Computed values

## BaTa26W20As4 (space group P4/mmm)
r2SCAN+rVV10 results
net magnetic moment μ: 0.00 μB per atom

## SrSmInS4 (space group Pnma, No. 62)
r2SCAN+rVV10 results
remark: 4f moments left out
net magnetic moment μ: 0.00 μB per atom